(001)-oriented monoclinic BaTeSe2 surface (C2/c), 7.2 Å thin film by MGGAC → electron affinity 4.06 eV
(100)-oriented monoclinic KRbSb2S4 surface (C2), 7.6 Å thin film by HISS → electron affinity 1.97 eV
(010)-oriented monoclinic Zn5S2SeTe2 surface (Cm), 8.1 Å thin film by r2SCAN+rVV10 → electron affinity 3.29 eV
(010)-oriented orthorhombic AlGaBAs3 surface (Imm2), 11.3 Å thin film by HSE06 → electron affinity 4.37 eV
(001)-oriented alpha-VAgO3 surface, 5.3 Å thin film by LDA+U → electron affinity 5.34 eV
trigonal YHBrI (P-3m1), atomically thin sheet, N = 3 layers by LDA (remark: doubtful) → electron affinity 2.98 eV
(001)-oriented monoclinic AuCsSe2S surface (C2/c), 10.6 Å thin film by PBEsol → electron affinity 3.38 eV
CsCaSbCl6 (P312), (11-20) surface, 3.5 Å film by HSE06 → electron affinity 3.79 eV